At the r²SCAN+rVV10//rev-vdW-DF2 level, CH4/Ru(10-15) (remark: the same calculation in rev-vdW-DF2 missed its lab check on binding energies) shows a harmonic Gibbs free energy of adsorption at 10 Pa and 200 °C of 0.48 eV, a harmonic Gibbs free energy of adsorption at 10 Pa and 300 °C of 0.66 eV and a harmonic Gibbs free energy of adsorption at 10 Pa and 400 °C of 0.84 eV.